First-principles data

In experiments on CuAlSe2 (chalcopyrite, I-42d), the density is 4.7 g/cm³.
Task: estimate the rVV10 result for CuAlSe₂ (copper aluminum diselenide) in C2.
Answer: lattice parameter along the a axis 5.549 Å, unit-cell parameter b 5.548 Å, unit-cell parameter c 5.687 Å, theoretical density 4.713 g cm⁻³, average nearest-neighbour interatomic distance 2.504 Å and average nearest-neighbor distance around Al (CN = 8) 2.639 Å

Q: What does HSE06+D3 give for a sheet of HfS2 in R-3m (1 layer)?
A: The energy of cleavage is 0.23 J/m2.

Task: estimate the HISS result for an ultrathin sheet of InGeS₃ in P3̄1m (4 monolayers).
Answer: calculated lowest direct band-gap energy E_dir 3.173 eV

Task: estimate the PBEsol result for Fe₃Co₂Ni₃ in P3m1.
Answer: lattice parameter along the a axis 2.461 Å and unit-cell parameter c 16.18 Å

Q: What does r2SCAN give for the (101̄0) surface of HfNiAl in P6̄2m (5.9 Å slab)?
A: The average nearest-neighbour interatomic distance is 2.509 Å, the height difference between the highest and lowest nuclei in the film is 4.560 Å and the shortest interatomic distance is 2.386 Å.

Task: estimate the rMS-RPBEl result for Au₉CuIn₂ in P4/mmm.
Answer: electronic density of states near the Fermi level (within about 0.4 eV) 0.324 states/eV per atom

Task: estimate the SevenNet-l3i5+D3(BJ) (machine-learned potential) result for SrZrAs₂O₈ in C2/m.
Answer: volume per atom 15.2 Å³/atom

Q: What does LDA give for Ga substituting for Al (next to 3 Ag and 9 Al) in AgAl in R-3m (1 in 16) (remark: doubtful: it includes the strain energy of another functional's geometry)?
A: The ΔE_sub is 0.12 eV.

Task: estimate the GW (G0W0@r²SCAN) result for neutral Al_In (next to 4 P) in In₃AlP₃Sb in Pm (32-atom simulation cell).
Answer: calculated largest energy gap near the Fermi level 0.508 eV and calculated energy gap between occupied and unoccupied states 0.508 eV

Q: What does MS0 give for B2 MoW in Pm-3m?
A: The electronic density of states near the Fermi level (within about 0.4 eV) is 0.496 states/eV per atom.

Task: estimate the PBEsol result for the (112̄0) surface of KRhF₆ in R3̄m (11.3 Å slab).
Answer: net magnetic moment μ 0.25 Bohr magnetons per atom

Task: estimate the HSE06 result for Li substituting for Be in SrBeF4 in P21/c (1 in 8).
Answer: ΔE_sub 5.63 eV

Q: What does r2SCAN give for a neutral Ar interstitial in SrPtPoO6 in P312 (27-atom cell, from the pure elements)?
A: The E_form is 2.54 eV.

Q: What does PBEsol give for the (101) surface of Ruddlesden-Popper Sr₃Fe₂O₆ in I4/mmm (7.5 Å slab) (remark: not the ground state)?
A: The surface energy is 0.80 J/m2.

Q: What does r²SCAN+D3(BJ) give for TaCl₃Br in Immm?
A: The lattice parameter along the a axis is 6.858 Å, the unit-cell parameter b is 8.135 Å and the unit-cell parameter c is 9.341 Å.

Task: estimate the HSE06 result for Pd_Si in chalcopyrite magnesium silicon phosphide (1 of 16 replaced).
Answer: lattice parameter along the a axis 5.741 Å, unit-cell parameter c 10.12 Å, mean dopant-site bond length (CN = 4) 2.324 Å and relative variation of the volume per atom 0.203 %